Relaxed structures from a DFT study of these cases:
- Rh in place of one Si atom in the top plane of the Ru/Si-terminated CsCl-type RuSi(110) surface
- Rh in place of one Si atom 2.1 Å below the Ru/Si-terminated CsCl-type RuSi(110) surface
- Rh in place of one Si atom 4.2 Å below the Ru/Si-terminated CsCl-type RuSi(110) surface

They can include metastable forms, forms that only their symmetry keeps from distorting, and reference structures, such as a clean host or a free molecule. Many lattices were held, and may come from another functional. Learned potentials proposed many of the starting structures, and made any amorphous part.

A slab (1 Rh, 36 Ru and 35 Si atoms), relaxed in rev-vdW-DF2 with the first 24 atoms held:
72
Lattice="8.7915 0 0 -2.9305 8.2887 0 0 0 23.9" pbc="T T F"
Ru 4.396 0 5.5
Si 1.954 0.691 5.5
Ru -0.488 1.381 5.5
Si 5.861 2.072 5.5
Ru 3.419 2.763 5.5
Si 0.977 3.454 5.5
Ru -1.465 4.144 5.5
Si 4.884 4.835 5.5
Ru 2.442 5.526 5.5
Si 0 6.216 5.5
Ru -2.442 6.907 5.5
Si 3.907 7.598 5.5
Si 0 0 7.572
Ru 6.349 0.691 7.572
Si 3.907 1.381 7.572
Ru 1.465 2.072 7.572
Si -0.977 2.763 7.572
Ru 5.373 3.454 7.572
Si 2.93 4.144 7.572
Ru 0.488 4.835 7.572
Si -1.954 5.526 7.572
Ru 4.396 6.216 7.572
Si 1.954 6.907 7.572
Ru -0.489 7.598 7.572
Ru 4.396 0 9.631
Si 1.954 0.689 9.645
Ru -0.472 1.387 9.626
Si 5.865 2.073 9.642
Ru 3.402 2.756 9.626
Si 0.976 3.455 9.643
Ru -1.465 4.144 9.615
Si 4.886 4.834 9.643
Ru 2.459 5.533 9.626
Si -0.004 6.215 9.642
Ru 6.333 6.902 9.626
Si 3.907 7.599 9.645
Si 0 0 11.72
Ru 6.378 0.698 11.68
Si 3.915 1.387 11.719
Ru 1.471 2.074 11.73
Si 7.813 2.761 11.729
Ru 5.359 3.451 11.662
Si 2.93 4.144 11.711
Ru 0.501 4.837 11.662
Si -1.952 5.527 11.729
Ru 4.39 6.215 11.731
Si 1.945 6.902 11.719
Ru -0.518 7.59 11.681
Ru -1.465 4.144 13.647
Ru 4.396 0 13.651
Ru 3.479 2.794 13.732
Ru 2.381 5.494 13.732
Si 1.971 0.697 13.836
Ru 8.296 1.368 13.767
Si 5.867 2.075 13.837
Si 0.954 3.464 13.831
Si 4.906 4.825 13.831
Si -0.007 6.213 13.837
Ru -2.436 6.92 13.767
Si 3.89 7.592 13.836
Ru 1.567 2.135 15.746
Ru 4.293 6.154 15.745
Ru 6.205 0.628 15.756
Ru 5.518 3.504 15.779
Ru 0.343 4.785 15.779
Ru -0.345 7.66 15.756
Si 3.939 1.533 15.909
Si 2.93 4.145 15.949
Si 1.922 6.755 15.909
Si 7.878 2.467 16.017
Si -2.018 5.822 16.017
Rh 0 0 16.072

A slab (1 Rh, 36 Ru and 35 Si atoms), relaxed in rev-vdW-DF2 with the first 24 atoms held:
72
Lattice="8.7915 0 0 -2.9305 8.2887 0 0 0 23.9" pbc="T T F"
Ru 4.396 0 5.5
Si 1.954 0.691 5.5
Ru -0.488 1.381 5.5
Si 5.861 2.072 5.5
Ru 3.419 2.763 5.5
Si 0.977 3.454 5.5
Ru -1.465 4.144 5.5
Si 4.884 4.835 5.5
Ru 2.442 5.526 5.5
Si 0 6.216 5.5
Ru -2.442 6.907 5.5
Si 3.907 7.598 5.5
Si 0 0 7.572
Ru 6.349 0.691 7.572
Si 3.907 1.381 7.572
Ru 1.465 2.072 7.572
Si -0.977 2.763 7.572
Ru 5.373 3.454 7.572
Si 2.93 4.144 7.572
Ru 0.488 4.835 7.572
Si -1.954 5.526 7.572
Ru 4.396 6.216 7.572
Si 1.954 6.907 7.572
Ru -0.489 7.598 7.572
Ru 4.398 0 9.628
Si 1.954 0.692 9.64
Ru 8.3 1.382 9.628
Ru 3.417 2.764 9.624
Si 0.975 3.462 9.636
Ru 7.323 4.142 9.627
Si 4.884 4.836 9.638
Ru 2.445 5.53 9.627
Si 0.002 6.209 9.636
Ru -2.44 6.907 9.624
Si 5.852 2.066 9.65
Si 3.916 7.606 9.65
Ru 6.349 0.693 11.703
Ru 1.456 2.101 11.666
Si 7.803 2.771 11.721
Ru 5.364 3.452 11.687
Si 2.934 4.163 11.72
Ru 0.488 4.837 11.693
Si 6.834 5.509 11.72
Ru 4.404 6.221 11.688
Si 1.964 6.901 11.721
Ru -0.481 7.573 11.665
Si 0.035 0.017 11.769
Si 3.872 1.366 11.769
Ru 8.264 1.41 13.743
Ru 3.431 2.81 13.735
Ru 7.311 4.139 13.732
Ru 2.457 5.534 13.732
Ru 6.338 6.863 13.735
Ru 1.504 8.262 13.743
Rh 1.954 0.692 13.849
Si 5.847 2.089 13.844
Si 0.985 3.429 13.833
Si -0.008 6.243 13.833
Si 3.921 7.584 13.844
Si 4.884 4.836 13.851
Ru 6.349 0.693 15.772
Ru 1.437 2.156 15.845
Ru 5.352 3.453 15.787
Ru 0.489 4.837 15.763
Ru 4.416 6.222 15.787
Ru -0.46 7.518 15.845
Si 0.047 0.024 15.865
Si 3.86 1.362 15.865
Si 7.787 2.794 16.001
Si 2.927 4.193 15.999
Si 6.842 5.481 16
Si 1.982 6.879 16.001

A slab (1 Rh, 36 Ru and 35 Si atoms), relaxed in rev-vdW-DF2 with the first 24 atoms held:
72
Lattice="8.7915 0 0 -2.9305 8.2887 0 0 0 23.9" pbc="T T F"
Ru 4.396 0 5.5
Si 1.954 0.691 5.5
Ru -0.488 1.381 5.5
Si 5.861 2.072 5.5
Ru 3.419 2.763 5.5
Si 0.977 3.454 5.5
Ru -1.465 4.144 5.5
Si 4.884 4.835 5.5
Ru 2.442 5.526 5.5
Si 0 6.216 5.5
Ru -2.442 6.907 5.5
Si 3.907 7.598 5.5
Si 0 0 7.572
Ru 6.349 0.691 7.572
Si 3.907 1.381 7.572
Ru 1.465 2.072 7.572
Si -0.977 2.763 7.572
Ru 5.373 3.454 7.572
Si 2.93 4.144 7.572
Ru 0.488 4.835 7.572
Si -1.954 5.526 7.572
Ru 4.396 6.216 7.572
Si 1.954 6.907 7.572
Ru -0.489 7.598 7.572
Ru 4.396 0 9.633
Si 1.954 0.677 9.647
Ru -0.488 1.382 9.628
Si 5.869 2.065 9.648
Ru 3.426 2.734 9.601
Ru -1.465 4.145 9.632
Ru 2.435 5.555 9.601
Si -0.008 6.224 9.647
Ru -2.443 6.908 9.629
Si 3.908 7.612 9.647
Si 1.005 3.467 9.684
Si 4.856 4.822 9.684
Si 0 0 11.742
Ru 6.347 0.69 11.707
Si 3.897 1.407 11.738
Ru 1.433 2.034 11.712
Si 7.818 2.75 11.742
Ru 5.417 3.441 11.712
Rh 2.93 4.144 11.725
Ru 0.444 4.849 11.712
Si -1.957 5.539 11.741
Ru 4.428 6.255 11.712
Si 1.964 6.882 11.739
Ru -0.485 7.6 11.707
Ru -1.465 4.144 13.746
Ru 4.396 0 13.756
Ru 8.298 1.379 13.751
Ru 3.426 2.723 13.788
Si 1.002 3.465 13.838
Si 4.86 4.824 13.839
Ru 2.436 5.566 13.789
Ru -2.437 6.909 13.751
Si 1.95 0.674 13.868
Si 5.871 2.063 13.866
Si -0.009 6.225 13.865
Si 3.912 7.614 13.869
Ru 6.356 0.694 15.805
Ru 1.457 2.07 15.791
Ru 5.371 3.452 15.788
Ru 0.49 4.836 15.788
Ru 4.405 6.218 15.791
Ru -0.494 7.594 15.804
Si 0 0 15.978
Si 3.911 1.358 15.984
Si -0.978 2.776 15.963
Si 2.93 4.144 15.97
Si 6.839 5.512 15.963
Si 1.95 6.93 15.983
